* bare (110) surface of InAs, etch step HF(g) → F (on 1 In) + H (on 1 As) (HF splitting its H-F bond, starting over In and As), supercell cross-section 1.57 nm²: r²SCAN+rVV10 scissile F–H bond length in the transition structure 1.43 angstrom, lower limit for the imaginary reaction-coordinate frequency of the activated complex 555 cm^-1